a-InGaZnO (In:Ga:Zn = 4:2:3), In atom (bonded to 6 O at 2.10 to 2.29 Å), quenched structure 5, no defects by HSE06 on r²SCAN geometries (remark: such values missed their lab check, which had only other elements; a learned potential made the glass) => quadrupole coupling C_Q of ¹¹⁵In -166 MHz